DFT results

the tantalum selenide TaSe5 (space group Cmcm) ((100) in-plane biaxial strain of +0.5%) was studied in rVV10, where its near-Fermi-level density of states (DOS, window half-width ≈ 0.4 eV) equals 0.402 states/eV per atom, its strain energy per atom equals 0.239 meV/atom and its ⟨σ∥⟩ (tension positive) equals 0.294 GPa.